Simulation summary

We ran PET-OMAD-S (machine-learned potential) on Y2Sc2GaN5 in R3m and found that its elastic stiffness constant C44 is 88.57 GPa, its Poisson's ratio from the Hill-averaged bulk and shear moduli is 0.284, its v_L (polycrystal) is 7.418 km s⁻¹, its shear sound speed (polycrystalline) is 4.075 km s⁻¹ and its θ_D from the mean sound velocity is 590.4 K.